Calculations on a Mg_C center in 3C-SiC (F-43m) (charge +1, 1 unpaired electron, Mg relaxed off the site, like an interstitial beside a vacancy) with HSE06 (remark: rough, as its electronic state depends on the k-points) yield a distance from Mg to Si (the 4th nearest Si among the neighbors of Mg and of its starting site) of 2.98 Å and a stretching force constant between Mg and Si (the 4th nearest Si among the neighbors of Mg and of its starting site) of 0.7 eV/Å².